DD-PBE0 on HSE06 geometries predicts that the Mg–N complex (Mg(Zr)–N(O)) in baddeleyite (ZrO2) (charge +2, spin 1/2, on the O site with 3 Zr at a mean 2.09 Å, about C1 symmetry, nucleus: Zr with 7 O at 2.04 to 2.47 Å, 3.54 Å from the atom with the most spin) has a quadrupole coupling eQVzz/h of ⁹¹Zr of -48.3 MHz and a net spin on the atom (in its Voronoi cell) of 0.004 electrons.
r2SCAN meta-GGA gives P substituting for C at the Si core of a 30° Shockley partial in SiC (F-43m) (Burgers vector 1/6⟨112⟩, line along ⟨110⟩, glide plane (111), core structure: glide set, with its core atoms paired along the line, one defect per 12.3 Å of line) (remark: this method missed its lab check in Si) a binding energy to the dislocation (positive if they attract, Fermi level 0.49 eV above the valence band) of 0.98 eV and a binding energy to the dislocation (positive if they attract, Fermi level 1.72 eV above the valence band) of 0.98 eV.
HSE06 hybrid DFT gives the Sc–vacancy complex (Sc(Mg)–Vac(O)) in B1 MgO (charge 0, spin 1/2, about C2v symmetry, nucleus: O with 6 Mg at 2.07 to 2.11 Å, 4.61 Å from the atom with the most spin, mean of 2 alike) a principal ¹⁷O hyperfine value (smallest in size) of 3.94 MHz, a principal ¹⁷O hyperfine value (middle in size) of 4.03 MHz, a principal ¹⁷O hyperfine value (largest in size) of 4.81 MHz and a core-polarization part of the isotropic ¹⁷O hyperfine coupling of -0.21 MHz.
HSE06 on r2SCAN geometries predicts that the recoil ejection of H from the surface of (2×1) Ge(100) dimer surface with SH–dimer–H units, SH consistently on the same side of the row (H bonded to 1 surface Ge atom and 0.89 Å lower than the highest atom, initial velocity along the outward normal, 1.28 nm² supercell, T = 0 K) (remark: the same calculation in r2SCAN missed its lab check on differences between elements' cohesive energies) has a frozen-atom removal energy (to take neutral H far away with every atom frozen) of 3.14 eV.